DFT results

According to DFT-HSE06, K₂CdBr₂Cl₂ [C2/m, monoclinic] has a mean distance from Br to its nearest neighbour of 2.882 Å and a mean distance from Cl to its nearest neighbour of 2.539 Å. At the DFT-r2SCAN level, CaTlInBr₂Cl₂ [Cm, monoclinic] shows a mean distance from Br to its nearest neighbour of 2.908 Å and a mean distance from Cl to its nearest neighbour of 2.716 Å. At the DFT-r2SCAN level, KTlCu2Br3Cl [P1] shows a mean distance from Br to its nearest neighbour of 2.261 Å. At the r2SCAN+D3(BJ) level, ordered AuSeBr₀.₂₅Cl₀.₇₅ [P1, triclinic] shows a mean distance from Br to its nearest neighbour of 2.441 Å. At the DFT-HSE06 level, Rb₂ZrClI₃Br₂ [Cm, monoclinic] shows a mean distance from Br to its nearest neighbour of 2.613 Å and a mean distance from I to its nearest neighbour of 2.888 Å. According to r2SCAN+rVV10, CaPb2Br6 [C2/m] has a mean distance from Br to its nearest neighbour of 2.915 Å. According to r2SCAN+D3(BJ), Sc3Br2ClI6 [Cm] has a mean distance from Br to its nearest neighbour of 2.419 Å and a mean distance from Cl to its nearest neighbour of 2.270 Å. At the DFT-HSE06 level, RbKPdBrCl₃ [Pm, monoclinic] shows a mean distance from Br to its nearest neighbour of 2.433 Å and a mean distance from Cl to its nearest neighbour of 2.317 Å. According to r2SCAN+D3(BJ), ordered MoOBr₀.₅Cl₃.₅ [P1, triclinic] has a mean distance from Br to its nearest neighbour of 2.446 Å.